DFT results

Formula, Space group, Case, Functional, Remark, Result
rhombohedral Ni2CoRu (11-20), "R-3m, #166", slab thickness = 7.6 Å, HSE06 hybrid DFT, doubtful: it includes the strain energy of another functional's geometry, surface formation energy 1.52 J/m²
tetragonal Zr2HfC3, "I4/mmm, #139", "O replacing C (next to 4 Hf and 2 Zr), 1/15 substitution", r2SCAN+D3(BJ)-ATM, -, mean density of states in a window of roughly ±0.4 eV centred on EF 0.150 states/eV per atom
monoclinic Ni8LaP2, "C2/m, #12", -, GGA-PBEsol, -, mean density of states in a window of roughly ±0.4 eV centred on EF 0.770 states/eV per atom
AlCuV, -, "(001)-oriented slab, thickness ≈ 8 Å, Au substituted for the outermost Cu", rev-vdW-DF2+SOC, -, work function Φ 5.20 eV